Simulation summary

| Crystal | Space group | Theory | Result |
|---|---|---|---|
| Sr₂Pt₆GeSi | C2/m | r2SCAN | average QTAIM atomic volume of Sr 18.5 Å^3; average QTAIM atomic volume of Pt 23.9 Å^3; average QTAIM atomic volume of Ge 14.9 Å^3; average QTAIM atomic volume of Si 10.0 Å^3 |
| Zr₃GaC | Cmcm | r2SCAN | ΔEf -0.78 eV/atom |